| Crystal | System | Method | Result |
|---|---|---|---|
| [Bi(C4H4O6)(H2O)5]⁺ in aqueous solution | distorted pentagonal bipyramidal, singlet, ligand bound by 1 alcohol O and 1 carboxyl O, protonated at alcohol O and carboxyl O; ligand, in any protonation state: L-tartrate | ωB97M-V/SMD//B3LYP-D4 with no outer waters | net atomic charge of bismuth from intrinsic atomic orbitals 1.76 e; intrinsic atomic orbital charge on the L-tartrate ligand -1.25 e; mean IAO partial charge on the H₂O ligands 0.10 e; q_IAO(most positive H) 0.437 e |
| [Bi(H2PO4)(OH)(H2O)4]⁺ in aqueous solution | pentagonal pyramidal, singlet, ligand bound by 1 phosphoryl O, protonated at phosphoryl O ×2; ligand, in any protonation state: phosphate | ωB97M-V/SMD//B3LYP-D4 with no outer waters | net atomic charge of bismuth from intrinsic atomic orbitals 1.81 e; net charge on the H2PO4 ligand from IAO population analysis -0.82 e; hydroxide ligand IAO charge -0.46 e; mean IAO partial charge on the H₂O ligands 0.12 e; q_IAO(most positive H) 0.437 e |
| [BiCl5(H2O)]²⁻ in aqueous solution | singlet state, octahedral geometry | ωB97M-V/SMD//B3LYP-D4 with no outer waters | net atomic charge of bismuth from intrinsic atomic orbitals 1.33 e; mean IAO ligand charge ⟨q(Cl)⟩ -0.68 e; intrinsic atomic orbital (IAO) charge of the aqua ligand 0.09 e; q_IAO(most positive H) 0.424 e |
| [Bi(C3H4N2)(H2O)7]³⁺ dissolved in water | dodecahedral, singlet, ligand bound by 1 ring N, protonated at ring N; ligand, in any protonation state: imidazole | ωB97M-V/SMD//B3LYP-D4 with no outer waters | net atomic charge of bismuth from intrinsic atomic orbitals 1.80 e; intrinsic atomic orbital charge on the imidazole ligand 0.29 e; mean IAO partial charge on the H₂O ligands 0.13 e; q_IAO(most positive H) 0.435 e |